First-principles data

O7OsTb3 [Cmcm, #63] by r²SCAN → rigidity modulus 88.8 GPa, modulus of elasticity 224 GPa, Poisson's ratio (μ) 0.26, mass density 9.11 g/cm3, bulk modulus B 153 GPa, A^U 0.26
PRhSe [Pmn21, #31] by r²SCAN → rigidity modulus 88.3 GPa, modulus of elasticity 222 GPa, Poisson's ratio (μ) 0.26, mass density 6.94 g/cm3, bulk modulus B 154 GPa, A^U 0.66 [experiment: PRhSe (pyrite type, P213): density = 7.26 g/cm³ (298 K, ordered, X-ray density)]
Cu6YZr2 [P6/mmm, #191] by r²SCAN → rigidity modulus 34.7 GPa, modulus of elasticity 94.3 GPa, Poisson's ratio (μ) 0.36, mass density 7.53 g/cm3, bulk modulus B 104 GPa, A^U 0.31
AuZnZr [P63/mmc, #194] by r²SCAN → rigidity modulus 50.7 GPa, modulus of elasticity 135 GPa, Poisson's ratio (μ) 0.33, mass density 11.2 g/cm3, bulk modulus B 130 GPa, A^U 1.0
Ir4La9O24Rb [I4/m, #87] by r²SCAN → rigidity modulus 54.1 GPa, modulus of elasticity 142 GPa, Poisson's ratio (μ) 0.32, mass density 7.70 g/cm3, bulk modulus B 124 GPa, A^U 0.33
HfScW4 [F-43m, #216] by r²SCAN → rigidity modulus 83.6 GPa, modulus of elasticity 222 GPa, Poisson's ratio (μ) 0.33, mass density 14.6 g/cm3, bulk modulus B 211 GPa, A^U 0.17
LaRh4Zn8 [I4/mmm] by r²SCAN → rigidity modulus 48.5 GPa, modulus of elasticity 129 GPa, Poisson's ratio (μ) 0.33, mass density 8.75 g/cm3, bulk modulus B 127 GPa, A^U 2.2
HfZrP [Pnma] by r²SCAN → rigidity modulus 76.0 GPa, modulus of elasticity 192 GPa, Poisson's ratio (μ) 0.26, mass density 9.03 g/cm3, bulk modulus B 131 GPa, A^U 1.1
strontium-intercalated graphite (C6Sr) by r²SCAN → rigidity modulus 97.4 GPa, modulus of elasticity 239 GPa, Poisson's ratio (μ) 0.23, mass density 3.33 g/cm3, bulk modulus B 92.3 GPa, A^U 17
CaNSr [P21/m, #11] by r2SCAN+rVV10 → rigidity modulus 11.6 GPa, modulus of elasticity 31.1 GPa, Poisson's ratio (μ) 0.34, mass density 2.95 g/cm3, bulk modulus B 29.5 GPa, A^U 26
FePt6Ga [P4/mmm] by r²SCAN → rigidity modulus 83.2 GPa, modulus of elasticity 224 GPa, Poisson's ratio (μ) 0.35, mass density 18.2 g/cm3, bulk modulus B 244 GPa, A^U 0.26
HgMgS2 [I-42d, #122] by r²SCAN → rigidity modulus 17.7 GPa, modulus of elasticity 48.3 GPa, Poisson's ratio (μ) 0.36, mass density 4.95 g/cm3, bulk modulus B 58.9 GPa, A^U 1.3